Calculated properties

C₁₃H₁₅CuN₃O₆S in P1̄, No. 2 / r2SCAN+rVV10 / energy separation between the spin-up and spin-down valence band maxima: 0.33 eV / spin splitting between the conduction band edges: 0.10 eV
Na₃P₃O₆N₃H₃·H₂O in C2, No. 5 / r²SCAN / hydrostatic pressure coefficient of the energy gap: 93.9 meV/GPa / calculated dE_g/d ln V: -3.78 eV / calculated volume deformation potential of the minimum direct band gap: -4.15 eV / hydrostatic bulk modulus: 40.2 GPa